First-principles data

## bare Ta(110), surface Ta atom (bonded to 14 Ta, and to N of the adsorbate; 2.2 Å below the adsorbate-free surface's top heavy atom) beside adsorbed atomic N, coverage 0.81 per nm²
PBEsol ΔSCF on r2SCAN+rVV10 geometries results
binding energy of the Ta 4f7/2 photoemission line (zero at the Fermi level, calibrated using one measured line): 21.98 eV
Ta 4f7/2 chemical shift referenced to the substrate's own Ta 4f7/2 line: 0.42 eV